DFT results

orthorhombic NiGe(001) (11.5 Å film) was studied in optB86b-vdW, where its work function equals 4.62 eV.
Within r²SCAN+rVV10, orthorhombic WAlO₄(010) in Cmmm, orthorhombic (6.6 Å film) is found to have a work function of 5.31 eV.
tetragonal Sc₃SiN(100) in P4/mbm, tetragonal (12.1 Å film) was studied in GGA-PBEsol, where its work function equals 2.52 eV.
trigonal SrGaSiH(112̄0) in P3m1, trigonal (6.2 Å film) was studied in r²SCAN, where its work function equals 3.93 eV.
Within GGA-PBEsol, hexagonal HfTe(112̄0) in P6̄m2, hexagonal (11.1 Å film) is found to have a work function of 3.60 eV.
Within r²SCAN, monoclinic Nb₂O₃(110) in C2/c, monoclinic (8.8 Å film) is found to have a work function of 4.12 eV.
rhombohedral Rh(0001) in R3̄m, rhombohedral (6.5 Å film) was studied in HSE (remark: doubtful), where its work function equals 4.85 eV. Measurements on Rh (phase not stated) find a work function of 4.8 eV (polycrystal, from Richardson plot, thermionic emission).
Within HSE, the (110) surface of Ta5Mo4 in I4/mmm (13.6 Å film) is found to have a work function of 4.84 eV.
Within optPBE-vdW, monoclinic IrPTe(001) in P2₁/c, monoclinic (9.1 Å film) is found to have a work function of 4.85 eV.
tetragonal ScZrS(100) in P4/nmm, tetragonal (5.4 Å film) was studied in r²SCAN, where its work function equals 3.33 eV.
Within HSE, the (100) surface of PtAu3In2 in C2/m (12.7 Å film) is found to have a work function of 4.48 eV.
orthorhombic Pt₅Cu₆Zn(001) in Immm, orthorhombic (11.4 Å film) was studied in GGA-PBEsol, where its work function equals 5.28 eV.
Within r²SCAN+SOC, tetragonal YScCu₂(110) in P4/mmm, tetragonal (9.4 Å film) is found to have a work function of 3.33 eV.
cubic ZrPtZnIn(110) in F4̄3m, cubic (4.6 Å film) was studied in r²SCAN, where its work function equals 4.42 eV.
Within GGA-PBEsol, monoclinic ZrNbNiP(010) in P2₁/m, monoclinic (5.3 Å film) is found to have a work function of 3.77 eV.
The (110) surface of Zr3Se4 in C2/m (10.4 Å film) was studied in vdW-DF3-opt2, where its work function equals 4.42 eV.